Simulation summary

| formula | space group | system | functional | remark | result |
|---|---|---|---|---|---|
| interstitial oxygen in amorphous InGaZnO$_4$ | - | at a site where it rests at charge 0 as a peroxide ion, with O bonded to In at 2.16 Å, In at 2.40 Å, and O bonded to Ga at 1.86 Å, In at 2.24 Å, Fermi level at the conduction band minimum, against ½O2 | HSE06 hybrid DFT | a learned potential made the glass; not checked against measurements, and a related check on crystals missed; one site in one model | formation energy of the defect in the 0 charge state 1.02 eV; formation energy of the defect in the -2 charge state -1.51 eV |
| α-quartz SiO$_2$ | P3$_2$21 | Va$_\text{O}$–Hf$_\text{Si}$, net spin 0 μB at charge 0 and 1 μB at charge -1 | r2SCAN meta-GGA | the same atoms are lower as another defect | mass-weighted atomic displacement between the relaxed 0 and -1 charge states 2.33 amu^½ Å; maximum displacement of any atom between the q = 0 and q = -1 geometries 0.19 Å |